First-principles data

GeO2 layer on the (110) surface of germanium, mean line of the regular Ge atoms inside the Ge in a stack | r²SCAN ΔSCF on HSE06 geometries (remark: one small model of the interface) | difference of the Ge 2p binding energy from that of gaseous GeH4 (the solid's counted from the valence band maximum of Ge, and the gas's from the vacuum level) -7.45 eV